{"compound": "Cd5Cu2", "space_group": "#194", "method": "r²SCAN", "calculated E_gap [eV]": 0.0}
{"compound": "ordered W1.5Mo1.5BP", "space_group": "#38", "system": "(001) in-plane biaxial strain of -2%", "method": "SCAN", "calculated E_gap [eV]": 0.0}
{"compound": "ordered Ga0.5Al0.5As0.5Sb0.5", "space_group": "#160", "system": "shear strain of +1.5% between the [1-100] and [11-20] directions", "method": "GW (G0W0@PBE)", "remark": "doubtful: the step to a band edge, which was taken from another method's bands, may not hold here", "calculated E_gap [eV]": 1.1}
{"compound": "Pb7Pt4Sb", "space_group": "#146", "method": "PBE", "calculated E_gap [eV]": 0.0}
{"compound": "GaB3N3As", "space_group": "#8", "system": "at a pressure of 3 GPa", "method": "HSE06@PBE", "calculated E_gap [eV]": 1.2}
{"compound": "ordered In0.125Ga0.875Se0.875S0.125", "space_group": "#156", "method": "PBE0@PBE", "calculated E_gap [eV]": 2.1}
{"compound": "ordered Ge0.5Si0.5O2", "space_group": "#65", "system": "+0.75% axial strain in the [100] direction", "method": "GW (G0W0@PBE)", "calculated E_gap [eV]": 5.5}
{"compound": "tetragonal perovskite TaSrNO2", "system": "(100) in-plane biaxial strain of +3%", "method": "HSE06+D3(BJ)", "calculated E_gap [eV]": 2.0, "measured": "unstrained TaSrNO2 (perovskite, I4/mcm): optical gap 2.1 eV (powder, 298 K, diffuse reflectance onset)"}
{"compound": "ordered InTe0.25Se0.25S0.5", "space_group": "#156", "method": "LDA", "remark": "doubtful: the gap is so narrow that the bands may be crossed or inverted", "calculated E_gap [eV]": 0.1}
{"compound": "AlN", "space_group": "#187", "method": "HSEsol", "calculated E_gap [eV]": 1.2, "measured": "AlN (wurtzite, P63mc): band gap 6.23 eV (direct)"}
{"compound": "fluorite HfO2", "method": "GW (G0W0@PBE)", "calculated E_gap [eV]": 5.3, "measured": "HfO2 (monoclinic, P21/c): band gap 5.7 eV"}
{"compound": "ordered Zr0.2Hf0.8N", "space_group": "#87", "method": "r²SCAN", "calculated E_gap [eV]": 0.0}